Simulation summary

Formula, Case, Theory, Shortest Nb-O distance (center to ligand) [Å], Longest Nb-O distance (center to ligand) [Å], Smallest O-Nb-O angle [degrees], Largest O-Nb-O angle [degrees]
gaseous NbO(OMe)3⁻, "doublet, anion of: trimethoxooxoniobium", ωB97X-D3(BJ), 1.745, 1.999, 96, 134
gaseous Nb(OH)3⁻, "doublet, anion of: trihydroxoniobium", ωB97X-D3(BJ), 1.939, 1.963, 109, 130